Relaxed structures from a DFT study of an O vacancy near the interface of SiO2 on GaN(1-100)

They can include metastable forms and reference structures, such as a clean host or a free molecule. Learned potentials proposed many of the starting structures, and made any amorphous part.

A periodic cell (Ga80H4N80O69Si35), relaxed in r2SCAN:
268
Lattice="12.7344 0 0 0 10.3688 0 -0.7418 0.9081 25.2844" pbc="T T T"
N 10.894 4.709 0.399
Ga 10.909 2.732 0.58
Ga 1.401 8.051 0.591
N 10.862 9.895 0.634
N 1.471 10.045 0.61
Ga 1.41 2.806 0.71
N 7.708 4.612 0.699
N 1.401 4.756 0.681
N 4.572 4.843 0.65
Ga 10.937 7.944 0.657
Ga 7.738 8.019 0.699
Ga 4.597 2.887 0.822
Ga 4.555 8.062 0.813
N 4.63 10.018 0.839
N 7.705 9.989 0.908
Ga 7.735 2.701 0.952
Ga 12.525 0.242 1.5
Ga 9.339 5.363 1.541
Ga 12.481 5.429 1.469
N 12.51 2.193 1.577
Ga 2.969 5.487 1.613
N 9.344 7.313 1.627
N 12.558 7.381 1.584
Ga 9.357 0.213 1.721
Ga 2.993 0.283 1.707
N 2.987 2.234 1.701
N 9.414 2.158 1.724
Ga 6.172 5.427 1.665
N 2.92 7.428 1.679
N 6.163 7.37 1.696
Ga 6.157 0.266 1.849
N 6.119 2.205 1.846
Ga 12.512 2.822 3.42
N 2.974 4.809 3.449
N 9.351 4.772 3.418
N 12.507 4.786 3.35
Ga 12.539 8.005 3.425
N 12.533 9.97 3.377
Ga 9.378 2.819 3.523
Ga 2.972 2.853 3.52
N 6.157 4.799 3.505
Ga 2.945 8.024 3.511
Ga 6.163 7.996 3.535
Ga 9.354 7.968 3.469
N 9.358 9.926 3.525
N 2.972 9.98 3.512
Ga 6.155 2.849 3.621
N 6.155 9.945 3.621
Ga 1.356 0.246 4.38
Ga 10.968 0.218 4.386
N 1.358 2.203 4.388
N 10.966 2.176 4.417
Ga 1.353 5.425 4.35
Ga 4.551 5.439 4.415
Ga 7.774 5.417 4.399
Ga 10.949 5.415 4.35
N 1.358 7.376 4.42
N 4.543 7.384 4.435
N 7.769 7.361 4.429
N 10.963 7.365 4.39
Ga 4.546 0.243 4.471
Ga 7.778 0.223 4.461
N 4.543 2.198 4.472
N 7.783 2.182 4.455
Ga 1.366 2.828 6.229
Ga 10.944 2.821 6.245
N 1.367 4.784 6.203
N 7.766 4.776 6.242
N 10.94 4.777 6.205
Ga 10.96 7.999 6.238
N 1.373 9.966 6.221
N 10.955 9.953 6.228
Ga 4.557 2.834 6.289
Ga 7.772 2.822 6.281
N 4.564 4.787 6.253
Ga 1.375 8.01 6.259
Ga 4.552 8.009 6.279
Ga 7.764 8 6.268
N 4.552 9.959 6.286
N 7.764 9.952 6.284
N 2.953 2.186 7.159
N 6.168 2.185 7.178
N 9.361 2.181 7.192
N 12.523 2.181 7.165
Ga 2.955 5.422 7.153
Ga 6.17 5.416 7.167
Ga 9.361 5.409 7.165
Ga 12.52 5.416 7.158
N -0.195 7.368 7.21
N 2.957 7.374 7.212
N 6.154 7.367 7.181
N 9.371 7.361 7.164
Ga -0.203 10.594 7.165
Ga 2.953 10.599 7.173
Ga 6.157 10.596 7.176
Ga 9.368 10.593 7.165
Ga -0.221 2.821 8.992
Ga 2.963 2.822 8.984
Ga 6.169 2.824 9.009
Ga 9.345 2.818 9.033
N -0.218 4.778 9.002
N 2.959 4.78 8.987
N 6.175 4.777 9.008
N 9.356 4.768 9.008
Ga 6.151 8 9.023
Ga 9.376 7.999 8.996
N -0.2 9.95 8.996
N 6.152 9.95 8.999
N 2.963 9.955 9.001
N 9.357 9.954 8.996
Ga -0.175 8.001 9.064
Ga 2.964 8.01 9.069
N 1.371 2.163 9.875
N 4.568 2.169 9.883
N 10.936 2.182 9.949
Ga 1.372 5.437 9.923
Ga 4.564 5.422 9.898
N 7.774 7.34 9.876
Ga 1.383 10.566 9.942
Ga 4.556 10.577 9.924
Ga 7.746 10.604 9.891
Ga 10.948 10.591 9.915
N 7.745 2.191 9.967
Ga 7.774 5.387 9.955
Ga 10.932 5.394 9.966
N 10.959 7.347 9.957
N 4.557 7.373 9.996
N 1.407 7.382 10.086
Ga 4.552 2.826 11.686
Ga 1.374 2.852 11.656
N 1.363 4.815 11.735
N 4.567 4.784 11.706
Ga 7.79 8.006 11.666
N 4.537 9.938 11.745
N 10.95 9.929 11.726
N 7.734 9.953 11.691
Ga 7.714 2.811 11.831
Ga 10.939 2.827 11.787
N 7.79 4.753 11.817
N 10.908 4.775 11.82
Ga 10.966 7.98 11.779
N 1.39 9.915 11.762
Ga 4.588 8.002 11.863
Ga 1.422 7.995 12.017
N 2.947 2.209 12.539
N -0.17 2.129 12.623
N 6.266 7.31 12.633
Ga 9.337 10.558 12.613
N 6.09 2.117 12.739
N 9.338 2.123 12.655
Ga 2.985 5.391 12.679
Ga 6.154 5.35 12.687
N 9.34 7.385 12.674
Ga -0.202 10.534 12.684
Ga 6.143 10.525 12.678
Ga 2.961 10.597 12.729
Ga -0.211 5.342 12.771
Ga 9.346 5.399 12.845
N -0.227 7.303 12.907
N 3.115 7.348 13.123
H 9.375 2.406 13.637
Si 2.875 2.838 14.187
O 2.861 4.427 14.18
O 6.009 4.372 14.22
O 6.128 9.526 14.207
O 9.21 9.741 14.212
H 2.865 10.27 14.204
Si -0.006 2.725 14.271
O -0.222 4.311 14.276
Si 6.403 7.953 14.275
Si 9.255 8.145 14.28
O -0.239 9.617 14.262
Si 5.762 2.799 14.355
Si 12.182 8.069 14.504
O 9.418 4.93 14.616
O 1.478 2.274 14.795
O 4.265 2.338 14.842
Si 3.653 7.475 14.897
O 7.859 7.578 14.912
O 11.559 1.884 15.026
O 5.234 7.082 14.974
O 10.65 7.704 14.96
O 6.681 2.071 15.44
O 0.285 7.432 15.72
O 3.674 8.927 15.665
O 2.914 6.431 15.878
Si 9.354 4.627 16.2
Si 11.271 2.159 16.598
O 7.952 3.951 16.601
O 10.444 3.524 16.672
Si 7.202 2.572 16.885
O 0 2.436 17.21
O 9.512 5.868 17.226
Si 0.175 7.616 17.338
Si 3.898 9.223 17.261
O 10.571 0.914 17.369
O 8.007 1.266 17.37
Si 2.864 6.459 17.508
O 0.38 9.203 17.615
O 2.77 10.332 17.632
O 1.324 6.656 17.948
O 5.284 9.751 17.933
O 6.127 2.956 18.017
O 11.542 7.201 18.03
O 3.709 7.765 17.966
O 3.479 5.158 18.235
Si 9.234 0.871 18.329
Si 10.099 6.677 18.489
Si 1.442 10.02 18.51
Si 0.416 2.483 18.763
O 9.111 7.925 18.762
O 1.616 3.504 18.933
O 0.841 0.982 19.18
O 9.378 2.126 19.37
Si 3.035 4.07 19.36
Si 5.674 2.616 19.524
O 4.086 2.867 19.502
Si 5.668 9.918 19.527
O 11.902 3.039 19.609
Si 8.705 9.268 19.564
O 1.889 9.013 19.664
O 7.084 9.167 19.832
O 5.986 1.088 19.87
O 10.297 5.864 19.893
Si 10.596 2.489 20.376
O 4.399 9.503 20.474
O 6.424 3.47 20.685
O 2.928 4.713 20.835
Si 2.965 8.802 20.829
O 11.063 1.106 21.042
O 3.266 7.245 20.961
O 9.56 9.32 20.97
O 8.081 5.466 21.128
O 5.359 5.767 21.24
O 10.055 3.656 21.343
Si 9.689 5.233 21.259
Si 6.648 4.826 21.527
Si 3.768 5.868 21.561
O -0.607 9.072 21.725
Si 10.809 10.038 21.733
O 2.123 9.255 22.128
O 10.302 5.846 22.664
Si 0.634 9.349 22.771
O 6.715 4.682 23.149
O 3.407 5.781 23.149
O 0.322 10.92 23.131
O 10.517 10.419 23.272
O 8.216 11.045 23.827
O 2.637 0.919 23.864
O 5.434 11.086 23.895
O 8.251 6.632 23.964
Si 9.861 6.495 24.092
O 5.605 6.794 24.112
O 0.584 8.466 24.124
Si 6.89 5.851 24.249
Si 9.757 1.033 24.268
Si 1.106 1.321 24.281
O 10.105 2.601 24.346
O 0.801 2.884 24.384
Si 4.018 6.618 24.381
O 10.441 7.946 24.371
Si 4.042 1.318 24.517
O 3.477 8.108 24.529
H 7.009 8.727 24.476
Si 6.87 1.179 24.55
O 4.096 2.914 24.561
O 6.968 2.753 24.668
H 0.699 5.989 24.995

A periodic cell (Ga80H4N80O69Si35, charge +1, net moment 1 μB), relaxed in r2SCAN:
268
Lattice="12.7344 0 0 0 10.3688 0 -0.7418 0.9081 25.2844" pbc="T T T"
N 10.893 4.713 0.4
Ga 10.907 2.735 0.588
N 4.573 4.844 0.646
Ga 1.399 8.045 0.614
N 10.854 9.898 0.641
N 1.467 10.037 0.611
Ga 1.406 2.803 0.703
N 7.709 4.613 0.697
N 1.399 4.753 0.68
Ga 10.932 7.944 0.667
Ga 7.735 8.019 0.703
Ga 4.595 2.885 0.818
Ga 4.554 8.065 0.821
N 4.626 10.019 0.836
N 7.7 9.989 0.906
Ga 7.732 2.701 0.954
Ga 12.523 0.242 1.508
Ga 12.484 5.426 1.477
N 12.508 2.192 1.574
Ga 9.336 5.365 1.551
Ga 2.968 5.482 1.616
N 9.342 7.314 1.629
N 12.552 7.379 1.587
Ga 9.348 0.215 1.731
Ga 2.991 0.282 1.71
N 2.983 2.233 1.693
N 9.41 2.159 1.723
Ga 6.17 5.427 1.67
N 2.922 7.424 1.682
N 6.162 7.369 1.696
N 6.115 2.206 1.842
Ga 6.151 0.267 1.85
Ga 12.511 2.82 3.421
N 2.974 4.806 3.448
N 9.351 4.771 3.42
N 12.507 4.783 3.352
Ga 12.536 8.003 3.432
N 12.531 9.967 3.378
Ga 9.376 2.818 3.526
Ga 2.97 2.85 3.517
N 6.156 4.796 3.504
Ga 2.945 8.021 3.516
Ga 6.162 7.995 3.537
Ga 9.352 7.967 3.474
N 9.355 9.925 3.528
N 2.971 9.977 3.511
Ga 6.153 2.848 3.619
N 6.153 9.943 3.619
Ga 1.355 0.244 4.38
Ga 10.966 0.217 4.388
N 1.357 2.2 4.384
N 10.964 2.174 4.415
Ga 1.353 5.423 4.351
Ga 4.551 5.436 4.416
Ga 7.773 5.415 4.401
Ga 10.948 5.413 4.353
N 1.357 7.373 4.42
N 4.543 7.381 4.435
N 7.767 7.359 4.429
N 10.961 7.363 4.392
Ga 4.545 0.241 4.471
Ga 7.774 0.221 4.463
N 4.541 2.195 4.467
N 7.781 2.18 4.452
Ga 1.366 2.825 6.226
Ga 10.945 2.819 6.243
N 1.368 4.781 6.202
N 7.766 4.773 6.241
N 10.941 4.775 6.205
Ga 10.96 7.997 6.239
N 1.373 9.962 6.22
N 10.955 9.951 6.228
Ga 4.558 2.831 6.284
Ga 7.771 2.82 6.278
N 4.564 4.784 6.252
Ga 1.376 8.007 6.259
Ga 4.552 8.006 6.279
Ga 7.763 7.998 6.268
N 7.763 9.949 6.284
N 4.552 9.956 6.285
N -0.211 2.178 7.161
N 2.954 2.182 7.154
N 6.168 2.181 7.174
N 9.361 2.178 7.188
Ga 2.956 5.419 7.15
Ga 6.17 5.413 7.165
Ga 9.361 5.407 7.162
Ga 12.521 5.413 7.155
N -0.195 7.365 7.21
N 2.958 7.371 7.211
N 6.154 7.364 7.181
N 9.371 7.358 7.164
Ga -0.202 10.592 7.162
Ga 2.953 10.597 7.17
Ga 6.157 10.593 7.174
Ga 9.368 10.591 7.163
Ga -0.219 2.819 8.985
Ga 2.966 2.821 8.975
Ga 6.171 2.821 9.002
Ga 9.346 2.815 9.025
N -0.216 4.776 9.001
N 2.963 4.778 8.986
N 6.177 4.774 9.008
N 9.357 4.765 9.007
Ga 6.152 7.997 9.02
Ga 9.376 7.998 8.992
N -0.199 9.948 8.995
N 6.153 9.947 8.999
N 2.965 9.952 8.999
N 9.357 9.952 8.994
Ga -0.174 8 9.06
Ga 2.966 8.007 9.066
N 1.375 2.16 9.866
N 4.57 2.166 9.877
N 10.938 2.18 9.942
Ga 1.376 5.436 9.917
Ga 4.567 5.42 9.894
Ga 7.775 5.385 9.949
N 7.775 7.338 9.877
Ga 1.386 10.565 9.935
Ga 4.557 10.574 9.918
Ga 7.747 10.601 9.887
Ga 10.949 10.59 9.908
N 7.746 2.188 9.962
Ga 10.933 5.394 9.958
N 10.959 7.346 9.955
N 4.559 7.37 9.996
N 1.408 7.38 10.085
Ga 1.384 2.853 11.639
Ga 4.555 2.825 11.672
N 1.368 4.815 11.732
N 4.573 4.782 11.706
Ga 7.79 8.004 11.662
N 4.539 9.935 11.744
N 10.95 9.929 11.723
N 7.737 9.95 11.691
Ga 7.72 2.809 11.819
Ga 10.941 2.828 11.772
N 7.794 4.752 11.817
N 10.911 4.776 11.819
Ga 10.965 7.982 11.77
N 1.394 9.915 11.76
Ga 4.591 8 11.857
Ga 1.425 7.995 12.006
N 2.953 2.21 12.534
N -0.163 2.131 12.607
N 9.343 2.122 12.649
N 6.268 7.309 12.637
Ga 9.338 10.558 12.607
N 6.094 2.113 12.731
Ga 6.159 5.348 12.683
Ga 2.99 5.389 12.673
N 9.342 7.385 12.676
Ga -0.199 10.532 12.673
Ga 6.145 10.519 12.671
Ga 2.964 10.596 12.724
Ga -0.206 5.349 12.758
Ga 9.348 5.399 12.834
N -0.227 7.309 12.904
N 3.118 7.346 13.125
H 9.377 2.411 13.628
Si 0.015 2.738 14.235
Si 2.886 2.84 14.176
O 2.876 4.428 14.181
O 6.031 4.366 14.224
O 6.133 9.528 14.211
O 9.216 9.746 14.215
H 2.864 10.278 14.201
Si 5.763 2.795 14.333
O -0.215 4.32 14.27
Si 6.405 7.954 14.274
Si 9.257 8.148 14.275
O -0.251 9.627 14.263
Si 12.179 8.075 14.492
O 9.417 4.921 14.623
O 1.485 2.279 14.785
O 4.273 2.337 14.84
Si 3.655 7.471 14.889
O 7.862 7.583 14.919
O 11.573 1.909 15.009
O 5.238 7.088 14.984
O 10.649 7.705 14.966
O 6.682 2.061 15.43
O 0.284 7.442 15.714
O 3.669 8.926 15.666
O 2.914 6.435 15.882
Si 9.351 4.628 16.196
Si 11.331 2.213 16.564
O 7.967 3.931 16.633
O 10.443 3.528 16.708
Si 7.165 2.579 16.866
O 0.046 2.473 17.193
O 9.501 5.865 17.24
Si 0.18 7.631 17.323
Si 3.89 9.218 17.254
O 10.621 0.95 17.356
O 7.991 1.251 17.369
Si 2.859 6.462 17.508
O 0.373 9.218 17.612
O 2.775 10.336 17.642
O 1.317 6.668 17.949
O 5.28 9.749 17.944
O 6.115 2.937 18.017
O 11.536 7.23 18.024
O 3.703 7.769 17.974
Si 9.284 1.017 18.234
O 3.466 5.159 18.241
Si 10.126 6.655 18.486
Si 1.44 10.028 18.509
Si 0.424 2.498 18.757
O 9.108 7.923 18.775
O 1.592 3.532 18.989
O 0.829 0.994 19.167
Si 3.033 4.078 19.375
O 9.357 2.033 19.462
Si 5.657 2.624 19.529
O 4.069 2.853 19.488
O 11.855 3.029 19.549
Si 5.608 9.945 19.534
O 1.867 9.03 19.674
Si 8.632 9.1 19.717
O 5.989 1.093 19.875
O 10.302 5.882 19.906
O 7.046 9.173 19.867
Si 10.626 2.481 20.416
O 4.371 9.519 20.49
O 6.417 3.488 20.67
Si 2.941 8.787 20.833
O 2.962 4.701 20.854
O 3.269 7.235 20.917
O 9.568 9.387 20.976
O 11.124 1.111 21.065
O 8.086 5.473 21.111
O 5.374 5.795 21.238
O 10.053 3.658 21.334
Si 9.69 5.242 21.276
Si 6.648 4.837 21.531
Si 3.78 5.88 21.566
O -0.612 9.044 21.745
Si 10.862 10.062 21.784
O 2.117 9.209 22.145
O 10.307 5.851 22.666
Si 0.64 9.313 22.804
O 6.726 4.679 23.142
O 3.404 5.808 23.143
O 0.32 10.887 23.137
O 10.508 10.433 23.29
O 8.208 11.049 23.822
O 2.63 0.912 23.857
O 8.252 6.624 23.945
O 5.428 11.088 23.888
Si 9.86 6.497 24.108
O 5.608 6.788 24.098
O 0.579 8.433 24.147
Si 9.738 1.045 24.293
Si 1.1 1.308 24.287
O 10.093 2.61 24.343
Si 6.892 5.848 24.253
O 0.78 2.869 24.375
Si 4.021 6.628 24.388
O 10.426 7.957 24.365
Si 4.034 1.316 24.515
O 3.488 8.12 24.528
H 7.013 8.722 24.479
Si 6.86 1.181 24.553
O 4.083 2.913 24.552
O 6.962 2.755 24.665
H 0.697 5.995 24.997

A periodic cell (Ga80H4N80O69Si35, charge +1, net moment 1 μB), relaxed in r2SCAN:
268
Lattice="12.7344 0 0 0 10.3688 0 -0.7418 0.9081 25.2844" pbc="T T T"
N 10.887 4.715 0.392
Ga 10.904 2.738 0.569
N 4.566 4.851 0.636
Ga 10.935 7.95 0.648
Ga 1.395 8.055 0.576
N 10.857 9.899 0.627
N 1.464 10.049 0.601
Ga 1.403 2.811 0.697
N 7.702 4.617 0.691
N 1.394 4.761 0.671
Ga 7.732 8.029 0.718
Ga 4.589 2.894 0.808
Ga 4.544 8.072 0.806
N 4.622 10.024 0.834
Ga 7.729 2.707 0.94
N 7.697 9.992 0.905
Ga 12.521 0.247 1.488
Ga 9.334 5.364 1.53
Ga 12.475 5.433 1.457
N 12.504 2.198 1.569
Ga 2.962 5.492 1.6
N 9.34 7.317 1.62
N 12.553 7.386 1.576
Ga 9.355 0.22 1.711
Ga 2.984 0.289 1.696
N 2.981 2.24 1.692
N 9.407 2.163 1.716
Ga 6.164 5.429 1.653
N 2.913 7.433 1.671
N 6.155 7.375 1.69
Ga 6.146 0.275 1.841
N 6.112 2.212 1.837
N 12.502 4.791 3.343
Ga 12.506 2.828 3.409
N 2.968 4.815 3.44
N 9.346 4.778 3.411
Ga 12.534 8.01 3.414
N 12.527 9.975 3.371
Ga 9.373 2.825 3.514
Ga 2.965 2.86 3.508
N 6.15 4.805 3.497
Ga 2.936 8.03 3.501
Ga 6.155 8.003 3.53
Ga 9.35 7.975 3.465
N 9.352 9.932 3.519
N 2.965 9.986 3.506
Ga 6.15 2.856 3.611
N 6.149 9.951 3.616
Ga 1.347 5.43 4.339
Ga 10.944 5.42 4.34
Ga 10.965 0.225 4.376
Ga 1.349 0.253 4.37
N 1.352 2.208 4.381
N 7.777 2.188 4.448
N 10.96 2.181 4.41
Ga 4.544 5.444 4.404
Ga 7.769 5.422 4.389
N 1.352 7.382 4.415
N 4.537 7.39 4.428
N 7.763 7.367 4.42
N 10.958 7.37 4.383
Ga 7.773 0.231 4.451
Ga 4.538 0.251 4.46
N 4.537 2.204 4.464
Ga 1.359 2.835 6.219
Ga 10.939 2.828 6.235
N 1.362 4.79 6.196
N 4.558 4.794 6.245
N 7.761 4.782 6.234
N 10.935 4.783 6.199
Ga 1.369 8.015 6.25
Ga 10.955 8.004 6.23
N 1.368 9.971 6.217
N 10.951 9.959 6.223
Ga 4.553 2.842 6.279
Ga 7.768 2.829 6.272
Ga 4.546 8.014 6.271
Ga 7.759 8.005 6.26
N 4.547 9.965 6.282
N 7.759 9.957 6.278
Ga 2.949 5.428 7.142
Ga 12.515 5.421 7.148
N 2.948 2.191 7.153
N 6.162 2.191 7.17
N 9.356 2.187 7.185
N 12.518 2.186 7.159
Ga 6.165 5.422 7.156
Ga 9.357 5.415 7.156
N -0.201 7.374 7.204
N 2.952 7.381 7.206
N 6.149 7.373 7.172
N 9.366 7.366 7.157
Ga -0.207 10.602 7.156
Ga 2.946 10.608 7.161
Ga 6.153 10.604 7.163
Ga 9.364 10.601 7.156
Ga -0.229 2.829 8.984
Ga 2.958 2.833 8.975
Ga 6.168 2.833 9
Ga 9.341 2.825 9.023
N -0.223 4.784 8.996
N 2.954 4.788 8.98
N 6.17 4.784 9.001
N 9.351 4.774 9.002
Ga 6.149 8.002 9.013
Ga 9.371 8.003 8.989
N -0.203 9.954 8.996
N 2.959 9.96 9
N 6.148 9.954 8.993
N 9.354 9.959 8.988
Ga -0.183 8.003 9.057
Ga 2.958 8.012 9.061
N 1.368 2.168 9.869
N 4.563 2.175 9.875
N 10.931 2.187 9.943
Ga 1.366 5.442 9.915
Ga 4.559 5.427 9.887
Ga 7.769 5.393 9.948
N 7.768 7.346 9.871
Ga 1.378 10.579 9.926
Ga 4.557 10.59 9.901
Ga 7.746 10.611 9.882
Ga 10.941 10.598 9.909
N 7.74 2.197 9.959
Ga 10.927 5.399 9.96
N 4.554 7.379 9.986
N 10.953 7.353 9.952
N 1.401 7.389 10.08
Ga 1.361 2.86 11.649
Ga 4.557 2.836 11.677
N 1.358 4.817 11.729
N 4.561 4.789 11.697
Ga 7.785 8.009 11.661
N 4.542 9.938 11.736
N 10.946 9.932 11.719
N 7.733 9.957 11.68
Ga 7.714 2.819 11.823
Ga 10.932 2.834 11.781
N 7.784 4.76 11.81
N 10.904 4.78 11.814
Ga 10.958 7.981 11.775
N 1.392 9.915 11.77
Ga 4.587 7.995 11.852
Ga 1.414 7.984 12.012
N 2.944 2.205 12.53
N -0.175 2.131 12.615
N 9.334 2.128 12.649
N 6.258 7.316 12.632
Ga 9.333 10.565 12.608
N 6.086 2.124 12.73
Ga 2.98 5.391 12.67
Ga 6.151 5.354 12.682
N 9.333 7.392 12.669
Ga -0.219 10.542 12.681
Ga 6.157 10.537 12.671
Ga 2.968 10.618 12.656
Ga -0.219 5.344 12.772
Ga 9.341 5.407 12.84
N -0.233 7.306 12.903
N 3.106 7.353 13.103
H 9.368 2.41 13.631
Si 2.871 2.838 14.185
O 2.856 4.424 14.171
O 5.982 4.377 14.212
O 6.115 9.539 14.196
O 9.198 9.75 14.204
H 2.943 10.221 14.175
Si -0.01 2.719 14.268
O -0.21 4.306 14.271
Si 6.393 7.966 14.274
Si 9.247 8.154 14.276
O -0.22 9.62 14.252
Si 5.756 2.8 14.35
Si 12.179 8.075 14.502
O 9.425 4.944 14.606
O 1.478 2.252 14.779
O 4.258 2.322 14.828
Si 3.632 7.488 14.874
O 7.848 7.59 14.907
O 11.556 1.877 15.016
O 5.214 7.114 14.978
O 10.644 7.72 14.951
O 6.677 2.075 15.43
O 3.626 8.972 15.605
O 0.276 7.443 15.719
O 2.888 6.45 15.851
Si 9.351 4.635 16.19
Si 11.267 2.161 16.591
O 7.943 3.966 16.573
O 10.432 3.521 16.652
Si 7.203 2.584 16.874
O -0.003 2.454 17.192
O 9.515 5.873 17.217
Si 3.874 9.268 17.222
Si 0.162 7.637 17.338
O 10.574 0.917 17.365
O 8.012 1.279 17.35
Si 2.853 6.482 17.486
O 0.355 9.227 17.603
O 2.737 10.364 17.58
O 1.321 6.687 17.943
O 3.706 7.798 17.9
O 5.257 9.795 17.896
O 6.132 2.974 18.005
O 11.533 7.213 18.03
O 3.474 5.187 18.213
Si 9.232 0.879 18.318
Si 10.092 6.682 18.486
Si 1.425 10.049 18.488
Si 0.409 2.511 18.748
O 9.098 7.927 18.753
O 1.6 3.544 18.915
O 0.84 1.012 19.166
Si 3.029 4.092 19.336
O 9.37 2.131 19.362
Si 5.659 2.634 19.506
O 4.07 2.877 19.455
Si 8.692 9.274 19.547
Si 5.653 9.941 19.496
O 11.888 3.054 19.59
O 1.892 9.039 19.628
O 7.067 9.182 19.791
O 5.974 1.106 19.852
O 10.29 5.867 19.887
Si 10.591 2.496 20.365
O 4.391 9.516 20.445
O 6.391 3.491 20.676
O 2.946 4.722 20.817
Si 2.956 8.817 20.802
O 3.252 7.257 20.923
O 11.061 1.113 21.028
O 9.543 9.334 20.955
O 8.076 5.468 21.124
O 5.364 5.808 21.231
O 10.05 3.658 21.338
Si 9.683 5.235 21.251
Si 6.636 4.844 21.517
Si 3.769 5.892 21.538
O -0.62 9.076 21.712
Si 10.799 10.045 21.717
O 2.111 9.26 22.102
O 10.293 5.849 22.658
Si 0.626 9.352 22.754
O 6.697 4.697 23.142
O 3.411 5.807 23.128
O 0.314 10.922 23.12
O 10.507 10.425 23.258
O 8.207 11.039 23.826
O 2.63 0.917 23.857
O 5.427 11.082 23.892
O 8.244 6.649 23.963
Si 9.856 6.502 24.082
O 5.606 6.821 24.117
O 0.581 8.47 24.11
Si 6.883 5.863 24.24
Si 9.75 1.036 24.257
Si 1.098 1.323 24.268
O 10.093 2.604 24.338
O 0.796 2.887 24.374
Si 4.014 6.635 24.367
O 10.438 7.951 24.366
Si 6.861 1.183 24.541
Si 4.034 1.319 24.507
O 3.47 8.123 24.521
H 7.017 8.729 24.484
O 4.092 2.915 24.552
O 6.962 2.756 24.658
H 0.692 5.994 24.984
